Computed values

| Compound | Case | Method | Remark | Lower limit of log10 of the uptake-rate ratio Ta(110)/Si3N4 at 550 °C | Upper limit of the log10 uptake-rate ratio Ta(110)/Si3N4 at 550 °C |
|---|---|---|---|---|---|
| bare Ta(110) versus amorphous Si3N4 with surface densities of 4.3 nm⁻² NH2 and 4.3 nm⁻² NH | initial uptake of MoF6 with no inhibitor, p_precursor = 10 Pa | transition-state theory on optB88-vdW//r2SCAN+rVV10 (no better than guessing on published processes) | r2SCAN+rVV10 missed its lab check on sticking probabilities; first steps on ideal surfaces, not a film's selectivity; one patch of a glass that a learned potential made; the limits are for a further step that takes 1 s or no time; the slab has a lower form; this approach missed its lab check on selectivity; uptake on Ta(110) may be too high | 1.4 | 2.4 |